r2SCAN+rVV10 predicts that monoclinic Ge4Te3S [P2/c, #13] has a mass per unit volume of 5.70 g/cc, a signed distance to the hull of all other phases (positive above) of 79 meV per atom and an E_coh per atom of 3.40 eV atom⁻¹.
r2SCAN gives hexagonal Mo4Ga2C3 [P-6m2, #187] a mass per unit volume of 8.32 g/cc, a signed distance to the hull of all other phases (positive above) of 67 meV per atom, an E_coh per atom of 5.77 eV atom⁻¹ and a density of states at the Fermi level of 0.40 per eV per atom.